Computed values

When a C atom occupying a N lattice site (C_N) in w-AlN (-1 charge state, excluding phonon scattering by free carriers, isotropic average) is calculated with r²SCAN + T-matrix and Boltzmann transport (remark: this method missed its lab check on dopants that give free carriers; the defect's scattering is probably a little low; the change in the bonds probably reaches beyond the atoms calculated), the lattice heat conductivity for 1 × 10¹⁷ defects per cubic centimetre at room temperature is 344 W m⁻¹ K⁻¹, the κph (T = 300 K, n_def = 1 × 10¹⁸ cm⁻³) is 344 W m⁻¹ K⁻¹, the κph (T = 300 K, n_def = 1 × 10¹⁹ cm⁻³) is 339 W m⁻¹ K⁻¹, the phononic thermal conductivity at room temperature with 1 × 10²⁰ defects per cubic centimeter is 303 W m⁻¹ K⁻¹ and the κ_lat(300 K) at a defect concentration of 1×10²¹ cm⁻³ is 186 W m⁻¹ K⁻¹.